Computed values

With DFT-HSE06, we obtain for a defect pair of interstitial H and Ga-site Mg in ZB GaAs (ground-state configuration in each charge state) (remark: the pair may not be bound) a minimum eigenvalue of the elastic dipole tensor P(q = -2), electron chemical potential at the VBM (positive for a defect that expands the host) of 2.1 eV, an elastic dipole tensor, middle principal component, q = -2, E_F at VBM, positive if the defect expands the lattice of 5.9 eV and a highest principal component of the elastic dipole tensor, P_max (charge state -2, Fermi level at the valence band maximum, positive for expansion of the host) of 6.1 eV.
With transition-state theory on ωB97M-V//PBE0-D3(BJ), we obtain for the gas-phase reaction Rh(Me-amd)3 + H2 → RhH(Me-amd)2 + HMe-amd (Me-amd: N,N'-dimethylacetamidinato) (remark: not checked against measurements; oxidative addition wasn't searched) a log10(k_obs/s⁻¹) under pseudo-first-order conditions, 100 Pa co-reactant, 400 °C of -2.8.
With DFT-PBEsol, we obtain for diffusion of the interstitial N along the coincidence interface of Al-terminated θ-CuAl2(001) with N-terminated WC-type TaN(0001) (coincidence-site match of 3:15 surface cells, θ = 15°, TaN strain 0.1%, -3.7%) (remark: the same calculation in r2SCAN missed its lab check; an idealized interface; some host atoms leave their sites in the lowest form) a segregation energy referenced to the identical defect in bulk CuAl2 (negative values favor segregation) of -0.24 eV.
Calculations on Al(CH3)3* → Al(CH3)2* + CH3* on Al/Ru-terminated RuAl(110) with harmonic transition-state theory on rev-vdW-DF2 (remark: this method missed its lab check on barriers; further bonds break past the saddle) yield a base-10 logarithm of the forward reaction rate constant in s⁻¹ at 200 °C of 11.5, a base-10 logarithm of the forward reaction rate constant in s⁻¹ at 300 °C of 11.6, a base-10 logarithm of the forward reaction rate constant in s⁻¹ at 400 °C of 11.7, a log10 of the reverse rate constant in s⁻¹ at 300 °C, per site at unit coverages of 7.7 and a base-10 logarithm of the reactive sticking coefficient at 300 °C of 0.0.